Computed values

Ti<sub>3</sub>SiC<sub>2</sub> [P6<sub>3</sub>/mmc], Au at the Si position by r²SCAN -> Bader charge of Au -1.39 e, magnetic moment of Au 0 μB, relaxation volume 6.6 Å³, shortest Au-Ti distance 2.76 Å, shortest Au-Si distance 2.96 Å